Calculated properties

We ran r2SCAN+U on SrLa₂CoO₆ (P2/m, #10) and found that its volume is 15.1 Å³/atom.
We ran r2SCAN+U on CuRh2O4 (Pnma) and found that its shear modulus is 68 GPa and its Young's modulus is 184 GPa.
When NaCa2YFe2Nb2O12 (Cc) is calculated with r2SCANh, the theoretical band gap is 2.22 eV.
When Ti₂RhCu₂Ge₂Si₂ (P2₁2₁2₁, #19) is calculated with DFT (r2SCAN), the volume is 14.3 Å³/atom.
When AuIrO₄ (C2/m, #12) is calculated with DFT (r2SCAN), the volume is 13.1 Å³/atom.
We ran hybrid DFT (HSE06) on RbLiGa₂Te₄ (P3₁, #144) and found that its magnetic moment is 0.00 μB/atom.
When AlBrF₄ (P2₁/c, #14) is calculated with DFT (r2SCAN), the formation energy is -2.68 eV/atom.
We ran r2SCAN+U on SrRuO₅ (P6₄22, #181) (remark: the magnetic order is undecided) and found that its largest atomic moment is 0.81 μB, its magnetisation is 0.03 T and its lead of parallel spins over the best other order is -7 meV per magnetic atom.
When Li₂Sc₄HfV₂N₈ (Pc, #7) is calculated with DFT (r2SCAN), the density is 5.54 g/cm³, the energy above competing phases is 106 meV/atom, the cohesive energy is 5.97 eV/atom and the states at Fermi level is 0.15 per eV per atom.
When Ag2CuPO4 (P21/m) is calculated with r2SCAN+rVV10, the density is 6.20 g/cm³, the energy above competing phases is 80 meV/atom and the cohesive energy is 4.44 eV/atom.
When the (001) surface plane of Pd₂TiO₆ (P2/m, #10) is calculated with DFT (r2SCAN), the surface energy is 1.07 J/m2.
When Ag₄P₃ (P1, #1) is calculated with r2SCAN+rVV10, the volume is 18.1 Å³/atom.
We ran r2SCAN+U on BaLaMnF₇ (P2₁2₁2₁, #19) (remark: the magnetic order is undecided) and found that its magnetic moment is 0.50 μB/atom.
We ran r2SCAN+rVV10 on MgSi2Se5 (C2/m) and found that its density is 4.05 g/cm³, its energy above competing phases is 72 meV/atom and its cohesive energy is 3.81 eV/atom.
We ran DFT (r2SCAN) on Sr₂Lu₂O₅ (P2₁/m, #11) and found that its volume is 14.8 Å³/atom.
We ran the RPA on formation and cohesion (on r2SCAN's orbitals) on NiAs-type MgTe (P63/mmc) and found that its formation energy by the RPA is -1.07 eV per atom and its cohesive energy by the RPA is 2.86 eV per atom. When MgTe (phase not stated) is measured, the cohesive energy is 132 kcal/mol (four-coordinate structure). When MgTe (wurtzite (B4), P63mc) is measured, the formation enthalpy is -1.08 eV/atom (298 K).
We ran DFT (r2SCAN) on Cs4Pb2CoMnF12 (C2) and found that its magnetic moment is 0.00 μB/atom.
When VCr₂AlC₂ (P6₃/mmc, #194) is calculated with DFT (r2SCAN), the bulk modulus is 163 GPa.
When InGa₃S₆ (Cm, #8) is calculated with r2SCAN+rVV10, the magnetic moment is 0.00 μB/atom.
We ran DFT (r2SCAN) on LaHfNbO₅ (P2/c, #13) and found that its density is 7.40 g/cm³, its energy above competing phases is 136 meV/atom, its cohesive energy is 7.22 eV/atom and its states at Fermi level is 0.13 per eV per atom.
When Au₃GaO₄ (P1̄, #2) is calculated with DFT (r2SCAN), the density is 11.11 g/cm³, the energy above competing phases is 53 meV/atom and the cohesive energy is 3.73 eV/atom.
When YPdRuO5 (Pnnm) is calculated with DFT (r2SCAN), the formation energy is -1.75 eV/atom.
When SnSi₅ (P2₁/m, #11) is calculated with DFT (r2SCAN), the density is 3.26 g/cm³, the energy above competing phases is 48 meV/atom, the cohesive energy is 4.39 eV/atom and the states at Fermi level is 0.09 per eV per atom.
We ran DFT (r2SCAN) on the (100) surface of Ba2Sr2MnFeTaWO12 (Cc) (remark: may be polar) and found that its surface energy is 1.03 J/m2.
When HfSi₂N₄ (Pnma, #62) is calculated with DFT (r2SCAN), the magnetic moment is 0.00 μB/atom.
When P2O5 (P21/m) is calculated with r2SCAN+rVV10, the magnetic moment is 0.00 μB/atom.
We ran derived from r2SCAN and from the RPA on formation and cohesion (on r2SCAN's orbitals) on CaIn₂ (Fd3̄m, #227) and found that its disagreement between the RPA's formation energy and the functional's is 0.12 eV per atom.
We ran DFT (r2SCAN) on YRuVO6 (P2/c) and found that its largest atomic moment is 1.10 μB, its magnetisation is 0.00 T and its size of the spin polarisation at Fermi level is 1 %.
We ran DFT (r2SCAN) on CaGa5Si3 (P4/nmm) and found that its formation energy is -0.07 eV/atom.
When Ga (Cmce) (no spin) is calculated with DFT (r2SCAN), the density is 6.03 g/cm³, the cohesive energy is 2.84 eV/atom and the states at Fermi level is 0.162 per eV per atom. When Ga (Cmce) is measured, the cohesive energy is 66 kcal/mol (298 K). When Ga (complex, Cmce) is measured, the density is 5.91 g/cm³ (298 K).
We ran DFT (r2SCAN) on BaNb2Ni (Cmce) and found that its formation energy is -0.03 eV/atom.
We ran r2SCANh on Li₄IrO₄ (I4/m, #87) and found that its theoretical band gap is 2.31 eV.